Simulation summary

| Formula | System | Theory | Remark | C_Q (e²qQ/h) of ¹⁷O [MHz] |
|---|---|---|---|---|
| amorphous InGaZnO4 | O atom (bonded to 2 In, 1 Ga and 1 Zn; 3.26 Å from the defect) (the higher in coupling of 2 such) at an O vacancy holding two H (charge +2; as one H on metal and a hydroxyl; the missing O was bonded to 1 Ga and 3 Zn; nearest metals Zn at 1.8 Å, Zn at 1.9 Å, Zn at 2.7 Å, Ga at 3.1 Å and In at 3.4 Å) | LAK on r²SCAN geometries | such values missed their lab check; a learned potential made the glass | 2.63 |